Computed values

r2SCAN with semicore states gives an O atom (bonded to 2 In and 1 Ga at 1.90 to 2.13 Å) in amorphous phase of InGaZnO4 (3 K/ps quench) (defect-free, quenched sample 4) (remark: such values missed their lab check; a learned potential made the glass) a ¹⁷O quadrupolar coupling constant C_Q of 5.68 MHz.